First-principles data

HSE06 hybrid DFT gives the (11-20) surface plane of In₃GaPAs₃ [No. 156] (4.2 Å film) a surface energy of 0.4 J/m². r2SCAN meta-GGA gives the (110) surface plane of Pt₂PdCu₃ [No. 123] (3.9 Å film) a surface energy of 2.0 J/m². WC predicts that the (010) surface plane of Mg₅CdS₆ [No. 12] (11.1 Å film) (remark: doubtful: it includes the strain energy of another functional's geometry) has a surface energy of 1.0 J/m². r2SCAN+SOC predicts that the (11-20) surface of CaAu2AgAl2 [P-3m1] (6.6 Å film) (remark: doubtful: it includes the strain energy of another functional's geometry) has a surface energy of 1.1 J/m². HSE06 hybrid DFT predicts that the (10-10) surface plane of Mg₃RhAg₂ [No. 164] (3.9 Å film) (remark: doubtful: it includes the strain energy of another functional's geometry) has a surface energy of 1.0 J/m². DFT-LDA gives the (001) surface of Mg8Rh2Au [C2/m] (18.5 Å film) (remark: doubtful: it includes the strain energy of another functional's geometry) a surface energy of 1.7 J/m². HISS gives the (100) surface plane of AgPbSeF [No. 129] (12.3 Å film) (remark: doubtful: it includes the strain energy of another functional's geometry) a surface energy of 0.3 J/m². PET-OMAD-S (machine-learned potential) predicts that the (100) surface plane of CaPtGe [No. 44] (4.3 Å film) has a surface energy of 1.0 J/m². HSE06 hybrid DFT gives the (100) surface plane of Pb₂HgF₆ [No. 71] (8.2 Å film) a surface energy of 0.2 J/m². EAM (force field) predicts that the (110) surface plane of PdAuAgCu [No. 99] (8.1 Å film) has a surface energy of 1.3 J/m². HSE06 hybrid DFT gives the (010) surface plane of Rb₂MgZn₂Se₄ [No. 12] (6.0 Å film) a surface energy of 0.5 J/m². HSE06 hybrid DFT gives the (110) surface plane of Mg₂SSe [No. 122] (8.2 Å film) a surface energy of 0.5 J/m². HSE06 hybrid DFT predicts that the (100) surface of CdC4N2H4Cl2 [C2/m] (5.8 Å film) has a surface energy of 0.0 J/m². r2SCAN+SOC predicts that the (110) surface plane of Cu₂CdSiS₂Se₂ [No. 42] (5.5 Å film) (remark: doubtful: it includes the strain energy of another functional's geometry) has a surface energy of 0.5 J/m². r2SCAN meta-GGA gives the (110) surface plane of FeCo₂Pt₅Ni₂ [No. 123] (7.6 Å film) a surface energy of 2.2 J/m². HSE06 hybrid DFT gives the (101) surface plane of Mg₅Pt₃ [No. 140] (9.4 Å film) (remark: doubtful: it includes the strain energy of another functional's geometry) a surface energy of 1.1 J/m².